First-principles data

| crystal | system | functional | remark | SAM thickness (uncoated surface's top atom to molecules' top atom, H atoms excluded) [Å] |
|---|---|---|---|---|
| clean Rh(111) single-crystal surface | ordered monolayer of the carboxylic acid C12H24O2 (R-COOH → RCOO* + ½ H2, R = undecyl), 4.02 molecules per nm², 1 per cell | rev-vdW-DF2 | this kind of calculation missed its lab check | 13.1 |
| bare AlN(10-10) | ordered monolayer of the carboxylic acid C5H10O2 (R-COOH → RCOO* + H*, R = butyl, H* on a surface anion), 4.32 molecules per nm², 2 per cell | rev-vdW-DF2 | this kind of calculation missed its lab check | 7.0 |
| clean Pt(111) single-crystal surface | ordered monolayer of the phosphonic acid C4H11O3P (R-PO(OH)2 → RPO3* + H2, R = butyl), 4.28 molecules per nm², 2 per cell | rev-vdW-DF2 | this kind of calculation missed its lab check | 7.0 |